First-principles data

Q: What does rev-vdW-DF2 give for CHC(CF)O* → CHC(C)O* + F* on Cu(111) (remark: not checked against measurements)?
A: The reaction energy E_rxn, non-interacting separate adsorbates is 0.05 eV.

Q: What does optB88-vdW//rev-vdW-DF2 give for the reaction cyclo[CCHCHCHCH]* → cyclo[CCCHCHCH]* + H* on Si-terminated ZrSi2(021) (axes c < a < b) (remark: not checked against measurements)?
A: The reaction energy E_rxn, non-interacting separate adsorbates is -0.27 eV.